Computed values

[r2SCAN+rVV10] Pm-3m CsPbCl3(100) on P4/nmm SnO(001): work of separation = 0.24 J/m², shortest distance across = 3.92 Å, interface dipole = -0.26 eV
[r2SCAN+rVV10] Fd-3m LaRu2(110) on F-43m ScAuSn(110): shortest distance across = 2.62 Å, interface dipole = -0.49 eV
[r2SCAN+rVV10] BiClTe on MgPSe3: binding energy = 11.32 meV/Å², spacing = 3.735 Å, interface dipole = 0.04 eV
[r2SCAN+rVV10] Co(0001) coating on BeAl2O4(100) (remark: this method failed a lab check: a work of adhesion's change between two substrates): work of separation = 1.73 J/m², work of adhesion (at most twice the metal's surface energy) = 1.73 J/m², contact angle = 109 degrees